Calculated properties

Formula, Space group, Method, Result
LiZnPSe4, I-4, r²SCAN+rVV10, one-dimensional rms displacement of Li atoms at 0 K 0.094 Å; one-dimensional rms displacement of Zn atoms at 0 K 0.051 Å; one-dimensional rms displacement of P atoms at 0 K 0.048 Å; one-dimensional rms displacement of Se atoms at 0 K 0.048 Å
Ba3OTe2, "Pnma, no. 62", r²SCAN+rVV10, one-dimensional rms displacement of Ba atoms at 0 K 0.041 Å; one-dimensional rms displacement of O atoms at 0 K 0.066 Å; one-dimensional rms displacement of Te atoms at 0 K 0.043 Å
YS2, "C2/m, no. 12", r2SCAN, one-dimensional rms displacement of Y atoms at 0 K 0.040 Å; one-dimensional rms displacement of S atoms at 0 K 0.051 Å
YI3, "R-3, no. 148", r²SCAN+rVV10, one-dimensional rms displacement of Y atoms at 0 K 0.046 Å; one-dimensional rms displacement of I atoms at 0 K 0.049 Å
Bi(BF4)3, "P6_3/m, no. 176", r2SCAN, one-dimensional rms displacement of Bi atoms at 0 K 0.035 Å; one-dimensional rms displacement of B atoms at 0 K 0.057 Å; one-dimensional rms displacement of F atoms at 0 K 0.072 Å
MgAuF5, P-1, r2SCAN, one-dimensional rms displacement of Mg atoms at 0 K 0.052 Å; one-dimensional rms displacement of Au atoms at 0 K 0.033 Å; one-dimensional rms displacement of F atoms at 0 K 0.067 Å
ScAuGe, "F-43m, no. 216", r2SCAN, one-dimensional rms displacement of Sc atoms at 0 K 0.044 Å; one-dimensional rms displacement of Au atoms at 0 K 0.033 Å; one-dimensional rms displacement of Ge atoms at 0 K 0.040 Å
In2TiO5, "Pnma, no. 62", r2SCAN, one-dimensional rms displacement of In atoms at 0 K 0.034 Å; one-dimensional rms displacement of Ti atoms at 0 K 0.038 Å; one-dimensional rms displacement of O atoms at 0 K 0.056 Å